r²SCAN gives an O atom (bonded to 1 In and 2 Ga; 2.81 Å from the defect) at interstitial H (charge +1; as a hydroxyl; nearest metals Ga at 2.4 Å, In at 2.7 Å, Ga at 2.8 Å, Zn at 2.9 Å and Ga at 2.9 Å) in low-density amorphous InGaZnO4 (5.53 g/cm³) (remark: such values missed their lab check; a learned potential made the glass) a ¹⁷O quadrupole coupling constant (C_Q) of 3.86 MHz and a η_Q of 0.65.